Computed values

Ag1 Cu1 Ru1 in P3m1, lattice parameters set to AgCuAl values | PBEsol | basal-plane resistivity scaling figure of merit (ρ_0λ): 6.134 10⁻¹⁶ Ω m² | c-axis resistivity scaling figure of merit (ρ_0λ): 9.184 10⁻¹⁶ Ω m²
γ-TiCu, at 3 GPa | PBEsol | basal-plane resistivity scaling figure of merit (ρ_0λ): 9.285 10⁻¹⁶ Ω m² | c-axis resistivity scaling figure of merit (ρ_0λ): 13.62 10⁻¹⁶ Ω m²
Pt, (001)-plane biaxial strain: +1.5% | r2SCAN | basal-plane resistivity scaling figure of merit (ρ_0λ): 3.726 10⁻¹⁶ Ω m² | c-axis resistivity scaling figure of merit (ρ_0λ): 3.623 10⁻¹⁶ Ω m² | elastic strain energy: 3.219 meV per atom | average in-plane stress (tensile positive): 2.511 GPa
Au1 Pd2 Sn1 in P-6m2 | r2SCAN | basal-plane resistivity scaling figure of merit (ρ_0λ): 17.46 10⁻¹⁶ Ω m² | c-axis resistivity scaling figure of merit (ρ_0λ): 14.26 10⁻¹⁶ Ω m²
Ge1 Si1 V1 in P4/nmm | r2SCAN | basal-plane resistivity scaling figure of merit (ρ_0λ): 11.28 10⁻¹⁶ Ω m² | c-axis resistivity scaling figure of merit (ρ_0λ): 15.88 10⁻¹⁶ Ω m² | Poisson's ratio (Hill): 0.198
C2 Ge1 W1 in P-4m2 | r2SCAN | basal-plane resistivity scaling figure of merit (ρ_0λ): 7.806 10⁻¹⁶ Ω m² | c-axis resistivity scaling figure of merit (ρ_0λ): 11.36 10⁻¹⁶ Ω m²
Pd, (001)-plane biaxial strain: -1% | PBE | basal-plane resistivity scaling figure of merit (ρ_0λ): 4.232 10⁻¹⁶ Ω m² | c-axis resistivity scaling figure of merit (ρ_0λ): 4.253 10⁻¹⁶ Ω m² | elastic strain energy: 1.274 meV per atom | average in-plane stress (tensile positive): -1.309 GPa
Ag1 In1 in P-3m1 | PBEsol | basal-plane resistivity scaling figure of merit (ρ_0λ): 7.945 10⁻¹⁶ Ω m² | c-axis resistivity scaling figure of merit (ρ_0λ): 11.76 10⁻¹⁶ Ω m²
C1 Hf1 N1 Ti1 in P3m1, lattice parameters set to HfMoCN values | r2SCAN | basal-plane resistivity scaling figure of merit (ρ_0λ): 13.80 10⁻¹⁶ Ω m² | c-axis resistivity scaling figure of merit (ρ_0λ): 8.070 10⁻¹⁶ Ω m²
Ag1 Au2 Sn1 in P-6m2 | r2SCAN | basal-plane resistivity scaling figure of merit (ρ_0λ): 10.17 10⁻¹⁶ Ω m² | c-axis resistivity scaling figure of merit (ρ_0λ): 8.807 10⁻¹⁶ Ω m²
AgCd in Pm-3m, +1.2% uniaxial strain along [111] | r2SCAN | basal-plane resistivity scaling figure of merit (ρ_0λ): 9.172 10⁻¹⁶ Ω m² | c-axis resistivity scaling figure of merit (ρ_0λ): 8.778 10⁻¹⁶ Ω m² | elastic strain energy: 0.939 meV per atom | σ_uniaxial (tensile > 0): 1.013 GPa
WSiC2 in P-4m2 | r2SCAN | basal-plane resistivity scaling figure of merit (ρ_0λ): 7.179 10⁻¹⁶ Ω m² | c-axis resistivity scaling figure of merit (ρ_0λ): 8.526 10⁻¹⁶ Ω m²
N1 Nb1 Ru1 in P4/nmm | PBEsol | basal-plane resistivity scaling figure of merit (ρ_0λ): 6.042 10⁻¹⁶ Ω m² | c-axis resistivity scaling figure of merit (ρ_0λ): 26.40 10⁻¹⁶ Ω m² | Poisson's ratio (Hill): 0.285 | aggregate compressional wave velocity V_P: 7.249 km/s | v_t (polycrystal): 3.976 km/s | elastic Debye temperature θ_D: 580.3 K
PdTe2 in P-3m1, +1.6% biaxial strain in the (0001) plane | PBE | basal-plane resistivity scaling figure of merit (ρ_0λ): 12.94 10⁻¹⁶ Ω m² | c-axis resistivity scaling figure of merit (ρ_0λ): 15.38 10⁻¹⁶ Ω m² | elastic strain energy: 4.377 meV per atom | average in-plane stress (tensile positive): 1.734 GPa
Mo, (001)-plane biaxial strain: +1.6%, cell clamped out of plane | PBEsol | basal-plane resistivity scaling figure of merit (ρ_0λ): 6.213 10⁻¹⁶ Ω m² | c-axis resistivity scaling figure of merit (ρ_0λ): 6.010 10⁻¹⁶ Ω m² | elastic strain energy: 16.10 meV per atom | average in-plane stress (tensile positive): 9.935 GPa
L10 TiAl, (001)-plane biaxial strain: +1.5% | r2SCAN | basal-plane resistivity scaling figure of merit (ρ_0λ): 8.487 10⁻¹⁶ Ω m² | c-axis resistivity scaling figure of merit (ρ_0λ): 10.74 10⁻¹⁶ Ω m² | elastic strain energy: 4.454 meV per atom | average in-plane stress (tensile positive): 2.803 GPa
Pt1 Zn1 in P-6m2, lattice parameters set to LiPt values | r2SCAN | basal-plane resistivity scaling figure of merit (ρ_0λ): 7.001 10⁻¹⁶ Ω m² | c-axis resistivity scaling figure of merit (ρ_0λ): 6.649 10⁻¹⁶ Ω m²
In1 Te1 in Fm-3m, (111)-plane biaxial strain: -3% | PBE+D3 | basal-plane resistivity scaling figure of merit (ρ_0λ): 12.19 10⁻¹⁶ Ω m² | c-axis resistivity scaling figure of merit (ρ_0λ): 10.87 10⁻¹⁶ Ω m² | average in-plane stress (tensile positive): -2.060 GPa
AlB2-type LuB2 in P6/mmm | PBEsol | basal-plane resistivity scaling figure of merit (ρ_0λ): 9.442 10⁻¹⁶ Ω m² | c-axis resistivity scaling figure of merit (ρ_0λ): 11.47 10⁻¹⁶ Ω m²
Pt2 Si1 in I4/mmm | PBEsol | basal-plane resistivity scaling figure of merit (ρ_0λ): 17.22 10⁻¹⁶ Ω m² | c-axis resistivity scaling figure of merit (ρ_0λ): 6.191 10⁻¹⁶ Ω m²
B1 NbC, +1.5% axial strain along [001] at fixed cross-section | PBEsol | basal-plane resistivity scaling figure of merit (ρ_0λ): 7.113 10⁻¹⁶ Ω m² | c-axis resistivity scaling figure of merit (ρ_0λ): 7.225 10⁻¹⁶ Ω m² | elastic strain energy: 5.092 meV per atom | σ_uniaxial (tensile > 0): 9.803 GPa
cubic TaC, (001)-plane biaxial strain: -0.8% | r2SCAN | basal-plane resistivity scaling figure of merit (ρ_0λ): 6.870 10⁻¹⁶ Ω m² | c-axis resistivity scaling figure of merit (ρ_0λ): 6.994 10⁻¹⁶ Ω m² | elastic strain energy: 3.436 meV per atom | average in-plane stress (tensile positive): -6.498 GPa
Mo1 P1 in P-6m2 | PBEsol | basal-plane resistivity scaling figure of merit (ρ_0λ): 12.44 10⁻¹⁶ Ω m² | c-axis resistivity scaling figure of merit (ρ_0λ): 9.024 10⁻¹⁶ Ω m²
C2 Nb1 W1 in P-6m2, lattice parameters set to TaNbC2 values | r2SCAN | basal-plane resistivity scaling figure of merit (ρ_0λ): 8.420 10⁻¹⁶ Ω m² | c-axis resistivity scaling figure of merit (ρ_0λ): 41.42 10⁻¹⁶ Ω m²
AlB2-type NbB2 | r2SCAN | basal-plane resistivity scaling figure of merit (ρ_0λ): 6.043 10⁻¹⁶ Ω m² | c-axis resistivity scaling figure of merit (ρ_0λ): 5.931 10⁻¹⁶ Ω m²
Nb1 Ru2 in I4/mmm | r2SCAN | basal-plane resistivity scaling figure of merit (ρ_0λ): 6.973 10⁻¹⁶ Ω m² | c-axis resistivity scaling figure of merit (ρ_0λ): 16.77 10⁻¹⁶ Ω m²
Al1 Cu1 Nb1 Rh1 in P4mm | r2SCAN | basal-plane resistivity scaling figure of merit (ρ_0λ): 8.517 10⁻¹⁶ Ω m² | c-axis resistivity scaling figure of merit (ρ_0λ): 17.76 10⁻¹⁶ Ω m²
Al1 P2 in P6/mmm | r2SCAN | basal-plane resistivity scaling figure of merit (ρ_0λ): 4.802 10⁻¹⁶ Ω m² | c-axis resistivity scaling figure of merit (ρ_0λ): 8.610 10⁻¹⁶ Ω m²
Ir3 Mo1 in P-6m2 | PBEsol | basal-plane resistivity scaling figure of merit (ρ_0λ): 6.028 10⁻¹⁶ Ω m² | c-axis resistivity scaling figure of merit (ρ_0λ): 8.536 10⁻¹⁶ Ω m²
NbTa3 in P4/mmm, on the lattice of NbMo3 | r2SCAN | basal-plane resistivity scaling figure of merit (ρ_0λ): 4.065 10⁻¹⁶ Ω m² | c-axis resistivity scaling figure of merit (ρ_0λ): 3.849 10⁻¹⁶ Ω m²
Cu, under uniaxial strain of +3% in the [111] direction | PBEsol | basal-plane resistivity scaling figure of merit (ρ_0λ): 6.582 10⁻¹⁶ Ω m² | c-axis resistivity scaling figure of merit (ρ_0λ): 6.659 10⁻¹⁶ Ω m² | elastic strain energy: 6.458 meV per atom | σ_uniaxial (tensile > 0): 6.342 GPa
tetragonal CsO2 | PBEsol | basal-plane resistivity scaling figure of merit (ρ_0λ): 22.96 10⁻¹⁶ Ω m² | c-axis resistivity scaling figure of merit (ρ_0λ): 8.047 10⁻¹⁶ Ω m²